HSE06-D3(BJ)//r2SCAN+rVV10 predicts that the reaction H2S(g) → SH* + H* (dissociative adsorption) at the two atoms of one dimer (bare Si and bare Si) on hydrogen-passivated (2×1) reconstruction of the silicon (001) surface, outside the reaction site (2.36 nm² cell) (remark: r2SCAN+rVV10 missed its lab check on barriers) has an activation barrier (from the adsorbed state) of 0.08 eV, a transition-state energy (relative to the separated reactants) of -0.74 eV and a reverse barrier (from an intermediate) of 2.04 eV.
HSE06-D3(BJ)//r2SCAN+rVV10 predicts that the reaction CH3* + H* → CH4(g) (recombinative desorption) at two neighbouring atoms of a step's edge (Ge-CH3 and Ge-H) on Si(001)-(2×1) with SB steps lacking rebonded edge atoms and H passivation away from the reaction site (4.73 nm² cell) (remark: r2SCAN+rVV10 missed its lab check on barriers; a spin crossing wasn't calculated; a state with two lone dangling bonds may have a lower, spin-polarized form) has an activation barrier of 2.57 eV.
r2SCAN+rVV10 gives the reaction O-H* + MoO2Br2 → O-MoO2Br* + HBr on methylated a-SiO<sub>2</sub> (SiOCH model) with 2.8 Si-CH<sub>3</sub> and 1.4 OH per nm² (1.45 nm² cell) (remark: this method missed its lab check on barriers; one patch of a glass that a learned potential made; the slab may have a lower form) an activation barrier (from the adsorbed state) of 0.87 eV and a transition-state energy (relative to the separated reactants) of 0.17 eV.
RPBE//r2SCAN+rVV10 gives the etch step *AlBr2 + *Br → AlBr3(g) (the Al is an adatom, and takes Br from the terrace) on Al(111) with a terrace Br density of 3.6 per nm² (1.10 nm² cell) (remark: not checked against measurements) an activation barrier of 0.02 eV, a reverse barrier (from the adsorbed products) of 0.32 eV and an overall barrier (largest rise from any state to a later one, desorption included) of 0.30 eV.
r2SCAN+rVV10 gives the reaction HfCl3* → HfCl2* + Cl* (further dissociation; following HfCl4 → HfCl3* + Cl*; the grafted Hf is bonded to three N of the surface) on unpassivated β-Si<sub>3</sub>N<sub>4</sub>(0001) (1.50 nm² cell) (remark: not checked against measurements) an activation barrier of 0.69 eV and a reverse barrier of 0.16 eV.
rev-vdW-DF2//r2SCAN+rVV10 predicts that the reaction aniline → NHPh* + H* (by N-H scission) on bare Cu(111) (0.88 nm² cell) (remark: r2SCAN+rVV10 missed its lab check on barriers) has an activation barrier (from the adsorbed state) of 1.40 eV and a transition-state energy (relative to the separated reactants) of 0.54 eV.
rev-vdW-DF2//r2SCAN+rVV10 predicts that the reaction MoCl4* + H2 → MoHCl3* + HCl on hydroxylated monoclinic ZrO2(-111), with 4.5 bridging OH per nm², carrying the product of MoCl5 → MoCl4* + Cl* (1.33 nm² cell) (remark: not checked against measurements; an unconfirmed saddle; the precursor's own reaction is doubtful; the reference surface relaxed to a lower form) has an activation barrier (from the adsorbed state) of 1.41 eV and a transition-state energy (relative to the separated reactants) of 1.29 eV.
RPBE//r2SCAN+rVV10 predicts that the etch step COF2(g) → COF (on 1 O) + F (on 1 Ti) (COF2 breaking its C-F bond) on adsorbate-free rutile-type TiO<sub>2</sub>(110) (1.15 nm² cell) (remark: not checked against measurements; sensitive to the slab's thickness) has an activation barrier (from the adsorbed state) of 0.92 eV, a transition-state energy (relative to the separated reactants) of 0.95 eV, a reverse barrier of 1.87 eV and an overall barrier (largest rise from any state to a later one) of 0.95 eV.
optB88-vdW//r2SCAN+rVV10 gives the reaction Hf(NO3)4 → HfN4O12* (with its ring open) at a full inhibitor layer of butanethiol (bound by BuSH → C4H9S* + ½ H2; 5.7 per nm²) on clean Ru(0001) surface (1.57 nm² cell) (remark: not checked against measurements; an unconfirmed saddle; the adsorbed precursor is ionized, so this holds only at about one per cell; the inhibitors move aside, over an unknown barrier) an activation barrier (from the adsorbed state) of 2.72 eV.
HSE06-D3(BJ)//r2SCAN+rVV10 predicts that the etch step (*Ge)2(*GeCl)GeCl + HF(g) → (*Ge)2(*GeCl)GeF + HCl(g) (HF replacing Cl) on Ge(100)-(2×1), with one Cl on each dimer atom (1.28 nm² cell) (remark: r2SCAN+rVV10 missed its lab check on barriers) has an activation barrier (from the adsorbed state) of 1.10 eV, a transition-state energy (relative to the separated reactants) of 0.87 eV, a reverse barrier (from the adsorbed products) of 0.54 eV and an overall barrier (largest rise from any state to a later one, desorption included) of 1.10 eV.
rev-vdW-DF2//r2SCAN+rVV10 predicts that the reaction C4H11O3Si* + H* → C4H10 + H2O3Si* at a full inhibitor layer of butyltrihydroxysilane (bound by Si(nBu)(OH)3 + OH* → SiC4H11O3* + H2O; 3.6 per nm²) on amorphous Al<sub>2</sub>O<sub>3</sub> film surface with an areal OH density of 7.2/nm² (1.11 nm² cell) (remark: r2SCAN+rVV10 missed its lab check on layers' densities and losses; a higher saddle may lie on the way; one patch of a glass that a learned potential made; the slab has a lower form) has an activation barrier of 1.90 eV.
r2SCAN+rVV10 gives the reaction MoCl5 → MoCl4* + Cl* (dissociative adsorption) on bare Mo(110) (1.12 nm² cell) (remark: this method missed its lab check on barriers; no saddle was found) an activation barrier (from the start of the path) of 0.00 eV.
rev-vdW-DF2//r2SCAN+rVV10 predicts that the etch step *HfF4 + *O + HF(g) + HF(g) → *HfF4-F + *O-H + HF(g) (HF splitting its H-F bond over HfF4 and O, with a second HF as the proton's relay) on F-covered amorphous HfO<sub>2</sub> (6.7 F atoms/nm²) (at a site where one Hf atom starts bonded to O at 1.96, O at 2.03, O at 2.03, F at 2.16, F at 2.18, F at 2.25, F at 2.43 Å, 1.19 nm² cell) (remark: not checked against measurements; a barrierless path may exist; a higher saddle may lie on the way; one patch of a glass that a learned potential made; one site of one small amorphous model; the saddle covers only a later part of the step; the saddle may be that of another motion; the surface is metastable, as it has a lower form) has an activation barrier (from the start of the path) of 0.53 eV and a transition-state energy (relative to the separated reactants) of -1.44 eV.
r2SCAN+rVV10 predicts that the reaction PH3(g) → PH2* + H* (dissociative adsorption) at the two atoms of one dimer (bare Si and bare Si) on clean Si(001)-2x1, one subsurface As just under the site (2.36 nm² cell) (remark: this method missed its lab check on barriers) has an activation barrier (from the adsorbed state) of 0.79 eV, a transition-state energy (relative to the separated reactants) of -0.46 eV and a reverse barrier of 1.73 eV.
RPBE//r2SCAN+rVV10 gives the etch step *Al + *NH2 + HCl(g) → *Al-Cl + NH3(g) (HCl turning NH2 into NH3) on NH<sub>2</sub>/NH<sub>3</sub>-terminated AlN(0001) (3:1 ratio, all topmost Al sites occupied) (1.00 nm² cell) (remark: not checked against measurements; a higher saddle may lie on the way; a lower path may exist; the polar slab has an unscreened field; the saddle covers only a later part of the step; the saddle may be that of another motion) an activation barrier (from the start of the path) of 1.14 eV and a transition-state energy (relative to the separated reactants) of 0.68 eV.
HSE06-D3(BJ)//r2SCAN+rVV10 gives the reaction Si2H6(g) → Si2H5* + H* (dissociative adsorption) at the two atoms of one dimer (bare Si and bare Si) on clean Si(001)-2×1, with one P atom just under the site (2.36 nm² cell) (remark: r2SCAN+rVV10 missed its lab check on barriers; its electronic state is in doubt) an activation barrier (from the adsorbed state) of 0.46 eV, a transition-state energy (relative to the separated reactants) of -0.37 eV, a reverse barrier of 2.28 eV and an overall barrier (largest rise from any state to a later one) of 0.46 eV.
ωB97M-V//r2SCAN+rVV10 gives the ligand transfer F* + SiHCl(CH3)2 → H* + SiFCl(CH3)2, which hands H to the added Al atom (originally bonded to 5 F) on AlF<sub>3</sub>/α-AlF<sub>3</sub>(01-12) with one AlF<sub>3</sub> unit added (1.92 nm² cell) (remark: r2SCAN+rVV10 missed its lab check on barriers; a lower path may exist; the barrier may be largely the molecule's release from another site) an activation barrier (from the adsorbed state) of 2.03 eV, a transition-state energy (relative to the separated reactants) of 0.95 eV, a reverse barrier (from the adsorbed products) of 2.05 eV and an overall barrier (largest rise from any state to a later one, desorption included) of 2.03 eV.